Simulation summary

According to r2SCAN+rVV10, monoclinic Nb2NiTe6 (space group C2/m, monoclinic) has a bulk modulus of 42 GPa.
According to DFT (r2SCAN), CuZnFe2S4 (space group I-42m) has a bulk modulus of 78 GPa.
At the DFT-PBEsol level, trigonal Zr11Al7 (space group P-31m, trigonal) shows a bulk modulus of 110 GPa.
At the r2SCAN+rVV10 level, orthorhombic SiS2 (silicon disulfide) (space group Pna21, orthorhombic) shows a bulk modulus of 33 GPa.
At the DFT-PBEsol level, tetragonal Tb2Al (space group I4/mcm, tetragonal) shows a bulk modulus of 55 GPa.
At the DFT (r2SCAN) level, orthorhombic CoAl5Te3O18 (space group Cmm2, orthorhombic) shows a bulk modulus of 230 GPa.
At the DFT (r2SCAN) level, triclinic In2B3Se3 (space group P-1, triclinic) shows a bulk modulus of 9 GPa.
At the DFT (r2SCAN) level, tetragonal Co17Al15 (space group P4/mmm, tetragonal) shows a bulk modulus of 184 GPa.
According to r2SCAN+U, Ni5SiO8 (space group F-43m) has a bulk modulus of 203 GPa.
According to DFT (r2SCAN), tetragonal PbPt2S3 (space group P41212, tetragonal) has a bulk modulus of 61 GPa.
According to DFT (r2SCAN), orthorhombic W5Ir2B14 (space group Pmmn, orthorhombic) has a bulk modulus of 311 GPa.
According to DFT (r2SCAN), half-Heusler HfRhSb (space group F-43m) has a bulk modulus of 155 GPa.
At the DFT (r2SCAN) level, orthorhombic MgB2S4 (space group Imma, orthorhombic) shows a bulk modulus of 55 GPa.
At the DFT (r2SCAN) level, hexagonal ScIn2Ga3O9 (space group P63cm, hexagonal) shows a bulk modulus of 190 GPa.
According to DFT (r2SCAN), hexagonal CaY2S3 (space group P63/mmc, hexagonal) has a bulk modulus of 83 GPa.
At the DFT (r2SCAN) level, BaPbHf2Ge3O12 (space group P212121) shows a bulk modulus of 52 GPa.